Computed values

crystal & symmetry & theory & result \\
\hline
BaCaAuAs & F-43m & WC & atomic volume 27 Å3/atom \\
AuGaTe2 & I-42d & r2SCAN meta-GGA & lowest zone-centre optic mode frequency (negative when imaginary) 19.65 cm^-1 \\